Simulation summary

A Ni substitutional in cubic diamond (C) (charge -1, spin 3/2, about Td symmetry, nucleus: C with 4 C at 1.52 to 1.55 Å, 3.92 Å from the atom with the most spin, mean of 12 alike) was studied in DD-PBE0 on HSE06 geometries, where its A_iso(¹³C) equals 8.18 MHz, its b(¹³C) (where A∥ = a + 2b) equals 1.05 MHz and its net unpaired spin inside the atomic Voronoi polyhedron equals 0.022 electrons.

AlAs (space group F-43m) doped with S to 1.4×10²¹ cm⁻³ (6.25% substitution of As) (periodic neutral impurities, r2SCAN lattice of the undoped host, spin-orbit coupling neglected) was studied in HSE06 on r2SCAN geometries (remark: not checked against measurements), where its rms electron–defect scattering matrix element of the dopant multiplied by supercell volume Ω, for q = 1.11 Å⁻¹ at 0.00 eV from the conduction band edge equals 41 eV Å³.

Mg on Si's site next to vanadium (V, which isn't a vacancy) on Si's site in 4H-SiC (space group P63mc) (4H polytype, charge -1, on the Si site with 4 C at 1.88 to 1.89 Å and the Si site with 4 C at 1.89 to 1.90 Å, atom: V with 4 C at 1.82 to 1.96 Å, part of the defect) was studied in HSE06 ΔSCF on r2SCAN geometries (remark: such values missed their lab check, which had only other elements), where its core-level shift of the V 2p binding energy, referenced to vanadium (V) substituting for Si in charge state +1 equals -1.15 eV.

Within rev-vdW-DF2, HCOO on Ir(111) in the presence of preadsorbed acac (3.1 ligands/nm²) (1.61 nm² cell, acac: acetylacetonate) (remark: the layer has a lower arrangement that the search missed; the search may have missed a lower arrangement of the layer) is found to have a Bader net charge Q_ads of -0.56 e, a work function shift upon adsorption of -0.09 eV and a wavenumber of the stiffest harmonic adsorbate mode of 2911 cm-1.

The reaction GaCl3(g) → GaCl2* + Cl* (dissociative adsorption; GaCl2 goes to the As atom and Cl to the Ga atom) at two bonded surface atoms (bare Ga and bare As) on clean GaAs(111)A-2×2 (1.66 nm² cell) was studied in transition-state theory on r2SCAN+rVV10 (remark: this method missed its lab check on barriers), where its log₁₀ of the first-order rate constant for reaction from the adsorbed state, in s⁻¹, at 400 °C equals 11.6, its log₁₀ of the first-order rate constant for reaction from the adsorbed state, in s⁻¹, at 550 °C equals 11.7 and its log₁₀ of the first-order rate constant for reaction from the adsorbed state, in s⁻¹, at 700 °C equals 11.8.

Within r2SCAN+rVV10 + SOC, an adatom of H on free-standing monolayer WSi2N4 (remark: such values missed their lab check) is found to have a transition level ε(+/−) measured from the VBM of 0.79 eV, a transition level ε(+/−) measured down from the CBM of 1.44 eV and a defect level ε(+1/-1) with respect to the vacuum level of -4.43 eV.

Within PBEsol ΔSCF on r2SCAN+rVV10 geometries, a Hf atom (in Cl2Hf; bonded to 2 Cl, and to 4 O of the surface) of the adsorbed product of the step O-H* + O-HfCl3* → (O)2HfCl2* + HCl (earlier: HfCl4 binds at O-H and loses Cl as HCl) on amorphous HfO₂ surface with OH at an areal density of 6.7 nm⁻² (coverage = 0.84/nm2) (remark: its lab check passed, but had no case like this; one small patch, and a learned potential made the glass; the product may have lower forms; less sure for a transition metal in a compound) is found to have a hafnium 4f7/2 core-electron binding energy shift (ΔCEBE) from the same level in the substrate of 0.45 eV.

Within r2SCAN with a full core hole, an O atom (neighbours Ga at 1.88 Å (which has 4 O), Ga at 1.92 Å (4 O), Ga at 1.98 Å (4 O); 1.92 Å from the defect) at an O vacancy (charge +2; the missing O was bonded to 2 Ga and 2 Zn; nearest metals Ga at 1.8 Å, Ga at 2.4 Å, Zn at 2.5 Å, Zn at 2.8 Å and Zn at 2.8 Å) in amorphous Ga-Zn oxide (Ga:Zn = 1:1) (remark: such values missed their lab check; a learned potential made the glass; includes a lasting rearrangement of the glass) is found to have a shift in the O K-edge absorption threshold with respect to the same atom without the defect of 0.11 eV and an O K-edge XAS centroid shift vs. the same atom in the defect-free structure of -0.23 eV.

Sn replacing P in zinc blende GaP (total spin moment of 1 μB in the 0 charge state and 0 μB in the -1 charge state) was studied in hybrid DFT (HSE06) (remark: such values missed their lab check), where its reorganisation energy λ for q = 0, starting at the q = -1 equilibrium geometry equals 0.20 eV, its HR factor, q = 0, starting at the q = -1 geometry equals 9.6, its ħΩ (charge 0, 0/-1 configuration coordinate) equals 20 meV, its reorganisation energy λ for q = -1, starting at the q = 0 equilibrium geometry equals 0.26 eV, its HR factor, q = -1, starting at the q = 0 geometry equals 11 and its ħΩ (charge -1, 0/-1 configuration coordinate) equals 24 meV.

Within PBEsol ΔSCF on r2SCAN+rVV10 geometries, a Cl atom (in Cl4Si2; bonded to Si; accepting an H bond from O; one of 3 alike) of the adsorbed product of the step O-H* + O-Si(SiCl3)Cl2* → (O)2Si(SiCl3)Cl* + HCl (earlier: Si2Cl6 binds at O-H and loses Cl as HCl; SiCl3 = trichlorosilyl) on (0001)-oriented α-Al₂O₃ with its surface hydroxylated to 15.3 bridging OH per nm² (coverage = 0.73/nm2) (remark: not checked against measurements; the product may have lower forms) is found to have a Cl 2p3/2 BE shift (reference: Cl attached to Si in Si₂Cl₆ vapor) of -2.08 eV.

4-atom In cluster on clean Ge(100), p(2×2) asymmetric-dimer reconstruction (most stable structure located, not reacted with the substrate) was studied in rev-vdW-DF2 (remark: the same calculation in r2SCAN+rVV10 missed its lab check), where its island binding energy per atom with respect to well-separated adatoms (> 0 if bound) equals 0.11 eV, its average energy per atom needed to remove all atoms of the cluster from the surface to vacuum as free atoms equals 2.55 eV and its fragmentation energy into adsorbed clusters of 2 and 2 atoms equals 0.06 eV.

Within DFT (r2SCAN), HfO₂ (polar orthorhombic, No. 29) doped with La and Ta on 6.25% and 6.25% of the cation sites respectively ((001) layer under equibiaxial strain of 0%, one Hf₂₈La₂Ta₂O₆₄ special quasi-random cell, domain-wall-free switching through Pbcm with oxygen displaced across the cation layers) (remark: not checked against measurements) is found to have a polarization reversal barrier of 167.5 meV per formula unit, a total energy change on polarization reversal with the dopant configuration frozen of 0.4 meV per formula unit and a half the switched polarization along c of 70.3 μC/cm2.

Within r2SCAN with half a core hole, an O atom (neighbours Ga at 2.07 Å (which has 5 O), In at 2.13 Å (6 O), In at 2.16 Å (6 O), In at 2.27 Å (6 O)) in amorphous In-Ga-Zn oxide (In:Ga:Zn = 3:2:1) (defect-free, quenched sample 7, 1 eV broadening, energy scale calibrated to ZnO's measured peak) (remark: such values missed their lab check; a learned potential made the glass) is found to have an O K-edge onset energy (σ = 0.25 Mb) of 531.77 eV, a center of gravity of the O K-edge absorption from 528 to 548 eV of 538.69 eV, an O K-edge XANES peak energy (peak 1 of 2) of 533.9 eV and an absorption peak position E_peak at the O K edge (peak 2 of 2) of 539.6 eV.

CH₃O adsorbed on the Mo(110) surface precovered with 12.5 × 10^14 CO/cm² (periodic surface cell of 1.12 square nanometres) was studied in RPBE//rev-vdW-DF2 (remark: the same calculation in rev-vdW-DF2 missed its lab check on clean surfaces), where its ΔE_f (vs. CH₄(g), H₂O(g), H₂(g)) equals 1.94 eV and its E_ads − E_ads(clean surface), positive if weaker equals 1.64 eV.

Within DFT (r2SCAN), an In atom (bonded to 6 O; 2.20 Å from the defect) at an O vacancy (charge +2; the missing O was bonded to 3 In and 1 Ga; nearest metals In at 2.1 Å, In at 2.2 Å, In at 2.6 Å, Ga at 2.6 Å and In at 3.6 Å) in In-Ga-O in the amorphous phase (In:Ga at. ratio 3:1) (remark: not checked against measurements; a learned potential made the glass; without the cell's charged background, about 0.2 eV higher per unit of positive charge; with the core hole its sign may differ) is found to have an initial-state chemical shift of the In 1s binding energy from its mean in the defect-free film of -0.41 eV and a defect-induced initial-state shift in the In 1s binding energy of the same atom of -0.11 eV.

Within LC-ωPBE-D3(BJ)/SMD//B3LYP-D4, Si–O bond cleavage in Si(OH)₃-OSi(OH)₂F (a cluster model of SiO₂) by HF₂⁻ in aqueous solution (3 additional explicit water molecules, 1 M etchant, associative mechanism) (remark: this method missed its lab check) is found to have a maximum Gibbs energy rise from the reactants or any minimum to a later transition state at 25 °C of 52.6 kJ mol⁻¹ and a per-bond log10 TST rate (rate in s⁻¹) for 1 M etchant at T = 25 °C of 3.6.